Ta7Co6 μ phase (+1% uniaxial strain parallel to [0001]) was studied in EAM (force field), where its energy relative to the unstrained cell equals 0.868 meV/atom and its uniaxial stress, positive in tension equals 1.889 GPa.
americium oxychloride (#129) (+2.25% uniaxial strain parallel to [110]) was studied in PBEsol+SOC, where its net moment equals 1.89 μB/atom.
Within r2SCAN meta-GGA, bismuth oxytelluride (#139) (biaxially strained by +2.4% in the (100) plane) is found to have a volume of 21.0 Å³/atom.
Ba3SiO (#221) was studied in r2SCAN meta-GGA, where its bulk modulus equals 43 GPa.
Mg4PtCu3 (P4/mmm) was studied in r2SCAN meta-GGA, where its elastic constant C33 equals 112.9 GPa, its elastic constant C44 equals 74.45 GPa, its Poisson's ratio (Hill average) equals 0.296, its longitudinal speed of sound in a polycrystal equals 4.688 km/s, its transverse speed of sound in a polycrystal equals 2.523 km/s and its elastic Debye temperature equals 338.0 K.
Within r2SCAN meta-GGA, Ba2CuO3 (#71) is found to have a volume of 17.0 Å³/atom.
RuCoCu2Al2 (#42) was studied in DFT (PBEsol), where its net moment equals 0.25 μB/atom.
PtSn2Nb2S10 (#164) (under an applied pressure of 6 GPa) was studied in SG4, where its calculated band gap equals 0.00 eV.
Within HSE06 hybrid DFT, BaBi2 (Cmcm) is found to have a calculated band gap of 0.00 eV.
FePt2Ag (P4/mmm) (on the lattice of FePt2Zn) was studied in r2SCAN meta-GGA, where its net moment equals 1.02 μB/atom.
MgZn3Se2Te2 (#156) was studied in TASK, where its hole mass (harmonic mean over directions) equals 0.402 m_e.
Within rev-vdW-DF2, PdHF6 (C2/m) (+1.5% biaxial strain in the (001) plane, other dimensions held) (remark: doubtful: the average over energy may be far from the value at the Fermi level itself, and can even change the other way) is found to have a density of states within about 0.2 eV of the Fermi level of 0.819 states/eV per atom.